Compound & Symmetry & System & Theory & Remark & Result \\
\hline
BrIPb & R-3m, No. 166 & at a pressure of 2 GPa & DFT-LDA & - & mean atomic volume 33.1 Å³ per atom \\
ordered Si₀.₅Ge₀.₁₂₅Sn₀.₃₇₅ & Cm, No. 8 & -3% strain applied along the [100] axis & HSE06 hybrid DFT & doubtful: the step to a band edge, which was taken from another method's bands, may not hold here & theoretical band gap 0.29 eV \\
Bi₃Br₂ISr₆ & C2/m, No. 12 & (001)-plane biaxial strain: +3% & optB88-vdW & - & theoretical band gap 0.61 eV \\
PPtRu & F-43m, No. 216 & - & BLYP & - & electronic density of states near the Fermi level (within about 0.2 eV) 0.411 states/eV per atom; average vF 7.317 10⁵ m/s; polycrystalline shear modulus in the Voigt-Reuss-Hill approximation 58.73 GPa; aggregate Young's modulus Y (VRH) 159.3 GPa; elastic stiffness constant C11 368.3 GPa; elastic stiffness constant C12 92.70 GPa \\
FLi₃O₄S & P-43m, No. 215 & - & GGA-PBEsol & - & electron effective mass 0.70 mₑ \\
Mg3SSe2 & Immm & at 2.5 GPa & PET-MAD-S 1.6 (machine-learned potential) & - & mean atomic volume 18.9 Å³ per atom \\
In₂La₅N₂Ti & I4/mmm, No. 139 & - & HSE06 hybrid DFT & doubtful: the average over energy may be far from the value at the Fermi level itself, and can even change the other way & electronic density of states near the Fermi level (within about 0.2 eV) 0.415 states/eV per atom \\
BPtRh₂Sc & P4/mmm, No. 123 & - & rev-vdW-DF2 & - & bulk modulus B 208 GPa \\
BaMg₇O₈ & P-6m2, No. 187 & - & GGA-PBEsol & - & ε∞ (isotropic average) 3.923; isotropically averaged refractive index n(λ → ∞) 1.981 \\
AgNb₃Ru₄ & I4/mmm, No. 139 & - & r2SCAN+SOC & - & mean atomic volume 15.6 Å³ per atom \\
Al₂BaMgPd₂ & P-3m1, No. 164 & - & PET-MAD-S 1.6 (machine-learned potential) & - & mean atomic volume 22.2 Å³ per atom \\
NiSi₂Ti & P4/nmm, No. 129 & - & HSE06 hybrid DFT & - & E_form -0.60 eV/atom \\
NiS₃Si & C2/m, No. 12 & - & r2SCAN+rVV10 & without LO-TO splitting & maximum zone-center phonon frequency (no LO-TO splitting) 591 cm⁻¹ \\
AsGaLa₂Ni₂ & P-6m2, No. 187 & - & GGA-PBEsol & - & elastic stiffness constant C33 108.8 GPa; elastic stiffness constant C44 7.35 GPa; Drude plasma energy ħω_p averaged over directions 3.100 eV; unscreened plasma energy in the basal plane 3.496 eV; bare c-axis plasma frequency ωp,c 2.094 eV; product of resistivity and electron mean free path, averaged over directions 17.70 10⁻¹⁶ Ω m² \\
K₂S₃SeSiSr & P1, No. 1 & - & HSE06 hybrid DFT & - & mean atomic volume 27.2 Å³ per atom \\
GaKTe₂ & I-42d, No. 122 & - & BEEF-vdW & - & mean atomic volume 38.2 Å³ per atom \\